r2SCAN molecular dynamics predicts that the recoil ejection of HfF from the surface of initially bare monoclinic HfO2(-111), then modified (O replaced by 2 F: 3.1 per nm²) (kick along the outward normal to the group HfF as a whole with ligands that it shared with its neighbours, which has 4 Hf-O, 2 Hf-F and 1 F-Hf bonds to the surface and whose Hf lies 1.78 Å below the highest atom, 1.31 nm² cell at 0 K, one trajectory after a recoil of 16.55 eV, the departing fragment being the kicked atoms with any ligands that hung on them, less any that have broken away) (remark: may be off, as the trajectory didn't conserve energy well) has a kinetic energy of the departing fragment along the normal (at 150.43 fs) of 1.42 eV, a kinetic energy of the departing fragment along the normal (at 206.83 fs) of 0.52 eV and a kinetic energy of the departing fragment along the normal (at 281.67 fs) of 0.31 eV.